Simulation summary

Calculations on the tungsten–hydrogen complex (W_Hf–H_i) in monoclinic HfO2 (charge +1, spin 1, about C1 symmetry, nucleus: O with 1 H at 0.98 Å, 1 W at 2.15 Å and 2 Hf at 2.20 to 2.25 Å, 2.15 Å from the atom with the most spin) with HSE06 yield a Np↑ − Np↓ in the atom's PAW sphere of -0.001 electrons.
Calculations on the fluorine–hydrogen complex (F_O–H_i) in theta-Al2O3 (charge +1, spin 1/2, on the O site with 3 Al at a mean 1.83 Å, about C1 symmetry, nucleus: O with 1 H at 1.44 Å and 3 Al at 1.79 to 1.94 Å, 1.44 Å from the atom with the most spin) with HSE06 (remark: this charge is never the stable one) yield a Np↑ − Np↓ in the atom's PAW sphere of 0.177 electrons.
Calculations on the scandium–nitrogen complex (Sc_Al–N_i) in w-AlN (charge +2, spin 1/2, about Cs symmetry, nucleus: N with 4 Al at 1.83 to 1.91 Å, 2.91 Å from the atom with the most spin, mean of 2 alike) with HSE06 yield a Np↑ − Np↓ in the atom's PAW sphere of 0.007 electrons.
With HSE06, we obtain for Ca on Ga's site next to Si on Ga's site in beta-Ga2O3 in C2/m (charge +1, spin 1/2, on the Ga site with 4 O at a mean 1.84 Å and the Ga site with 6 O at a mean 2.00 Å, about C1 symmetry, nucleus: O with 3 Ga at 1.84 to 1.96 Å, 2.84 Å from the atom with the most spin) a Np↑ − Np↓ in the atom's PAW sphere of 0.040 electrons.
Calculations on the gallium–lanthanum complex (Ga_Hf–La_Hf) in HfZrO4 in Pc, No. 7 (polar orthorhombic phase, Hf and Zr in alternate (001) planes, charge -1, spin 1/2, about C1 symmetry, nucleus: O with 2 Hf at 2.07 to 2.12 Å and 1 Zr at 2.15 Å, 2.62 Å from the atom with the most spin) with HSE06 (remark: this charge is never the stable one) yield a Np↑ − Np↓ in the atom's PAW sphere of 0.032 electrons.
With HSE06, we obtain for the silicon–hydrogen complex (Si_Zr–H_i) in baddeleyite (ZrO2) (charge 0, spin 1/2, about C1 symmetry, nucleus: O with 1 H at 1.00 Å and 3 Zr at 2.17 to 2.26 Å, 2.92 Å from the atom with the most spin) (remark: this charge is never the stable one) a Np↑ − Np↓ in the atom's PAW sphere of 0.068 electrons.